DFT results

Within PET-OMAD-S (machine-learned potential), ScHfAu₄ [P4/mmm] is found to have a bulk modulus B0 of 145 GPa.
Within SevenNet-l3i5 (machine-learned potential), FeCo₆Ga₃ [P2₁/m] is found to have a bulk modulus B0 of 185 GPa.
Within PBEsol, LiCuAl₂Se₄ [I4̄2m] is found to have a bulk modulus B0 of 57 GPa.
Cu2NiIn [Cmcm] was studied in SevenNet-l3i5 (machine-learned potential), where its bulk modulus B0 equals 126 GPa.
Cu2AgAuGa4O8 [C2/m] was studied in PBEsol, where its bulk modulus B0 equals 165 GPa.
Rh₄PtAl₅ [P4/mmm] was studied in PET-OMat-S (machine-learned potential), where its bulk modulus B0 equals 187 GPa.
Within PBEsol, Na₂LiRhH₆ [Fm3̄m] is found to have a bulk modulus B0 of 42 GPa.
Within HSE06, LaYO₃ [R3̄] is found to have a bulk modulus B0 of 128 GPa.
Within PBEsol, Sr₂PtIn₆ [P3̄m1] is found to have a bulk modulus B0 of 54 GPa.
YTiIr2Al [I-4m2] was studied in PBEsol, where its bulk modulus B0 equals 155 GPa.
Within PET-OMat-S (machine-learned potential), NaHgSe [C2/m] is found to have a bulk modulus B0 of 10 GPa.
CsNaCuP [P2₁/m] was studied in r2SCAN, where its bulk modulus B0 equals 21 GPa.
Within PBEsol, Zr₂TaGe₆ [C222] is found to have a bulk modulus B0 of 138 GPa.
Within SevenNet-0 (machine-learned potential), Ag3TeSeS2F [Cm] is found to have a bulk modulus B0 of 25 GPa.
Within MACE-MPA-0 (machine-learned potential), SmMoO₄ [I4₁/amd] is found to have a bulk modulus B0 of 112 GPa.
Within HSE06, Mg2SnSiAs4 [I-4] is found to have a bulk modulus B0 of 60 GPa.